Crystal, Symmetry, System, Method, Remark, Principal ²⁹Si hyperfine value (smallest in size) [MHz], Principal ²⁹Si hyperfine value (middle in size) [MHz], Principal ²⁹Si hyperfine value (largest in size) [MHz]
diamond cubic Si, Fd-3m, "Sn on Si's site next to interstitial Si, charge +1, spin 1/2, about Cs symmetry, nucleus: Si with 4 Si at 2.35 to 2.44 Å and 1 Sn at 2.68 Å, 2.43 Å from the atom with the most spin, mean of 2 alike", HSE06, this charge is never the stable one; the isotropic part lacks core polarization, -34.8, -35.0, -44.9
beta-Si₃N₄, -, "Fe substitutional on Si (Fe_Si), charge 0, spin 2, about Cs symmetry, nucleus: Si with 4 N at 1.71 to 1.74 Å, 3.08 Å from the atom with the most spin, mean of 6 alike", HSE06, the ground state is unsure; the isotropic part lacks core polarization, -2.71, -3.16, -4.92
4H-SiC, P6₃mc, "H–Si defect pair (Hᵢ–Si_C), 4H polytype, charge 0, spin 1/2, on the hexagonal site of C, about Cs symmetry, nucleus: Si with 3 C at 1.85 to 1.88 Å and 1 Si at 2.19 Å, 3.81 Å from the atom with the most spin", HSE06, this charge is never the stable one; the isotropic part lacks core polarization, -116, -117, -186
α-quartz SiO2, P3221, "Ge on Si's site, charge -1, spin 1/2, about C1 symmetry, nucleus: Si with 4 O at 1.60 to 1.64 Å, 2.97 Å from the atom with the most spin", HSE06, "a lower, rearranged state exists; the isotropic part lacks core polarization", 9.72, 11.0, 11.7